Simulation summary

AuIn$_{3}$O$_{6}$ (space group P-1) | r²SCAN+rVV10 | enthalpy of formation: -1.5 eV per atom
LaNbSi3 (space group P63/mmc) | PBEsol | ρ: 5.53 g/cm³ | formation energy with respect to competing phases: 18 meV per atom | density of states at the Fermi energy: 0.52 per eV per atom